Formula & Symmetry & System & Functional & Remark & Formation energy [eV] \\
\hline
LiO$_{6}$Pb$_{2}$Sc & No. 146 & neutral lithium vacancy, 40 atoms per supercell, pure elements as reference & r2SCAN+rVV10 & - & 5.97 \\
C$_{2}$Hf$_{4}$N$_{3}$Nb & No. 12 & neutral nitrogen vacancy (next to 4 Hf and 2 Nb), 30 atoms per supercell, pure elements as reference & PET-MAD-S 1.6 (machine-learned potential) & - & 3.01 \\
Cu$_{6}$Pd$_{6}$Y & No. 12 & neutral interstitial boron atom, 26 atoms per supercell, pure elements as reference & GGA-PBEsol & - & 0.38 \\
Al$_{3}$Mg$_{2}$Ni & No. 194 & neutral nickel vacancy, 36 atoms per supercell, pure elements as reference & r²SCAN & - & 2.42 \\
ordered Hf$_{0.5}$Zr$_{0.5}$Se$_{1.5}$Te$_{0.5}$ & No. 6 & neutral tellurium vacancy (next to 2 Hf and 1 Zr), 24 atoms per supercell, pure elements as reference & HSE06+D3(BJ) & doubtful: it includes the strain energy of another functional's geometry & 3.54 \\
Ag$_{2}$Cl$_{6}$Rh & No. 148 & neutral chlorine vacancy, 36 atoms per supercell, pure elements as reference & rVV10 & - & 1.63 \\
BCl$_{2}$CsO$_{3}$Zn$_{2}$ & No. 155 & neutral boron interstitial, 36 atoms per supercell, pure elements as reference & r²SCAN & - & 3.22 \\
Al$_{3}$Cu$_{2}$Rh & No. 164 & neutral aluminum on the rhodium site, 36 atoms per supercell, pure elements as reference & GGA-PBEsol & doubtful & 3.03 \\
BaIn$_{4}$Sb$_{2}$ & No. 12 & neutral antimony interstitial, 28 atoms per supercell, pure elements as reference & DFT-LDA & doubtful: it includes the strain energy of another functional's geometry & 0.53 \\
half-Heusler FeTeTi & - & neutral tellurium on the titanium site, 48 atoms per supercell, pure elements as reference & HSE & - & 3.89 \\
AtBaBiSr & No. 160 & neutral barium on the strontium site, 28 atoms per supercell, pure elements as reference & BEEF-vdW & doubtful: it includes the strain energy of another functional's geometry & -0.13 \\
CuBSSe & I212121 & neutral S-on-B antisite, 32-atom cell, from the pure elements & HSE & doubtful: it includes the strain energy of another functional's geometry & 4.06 \\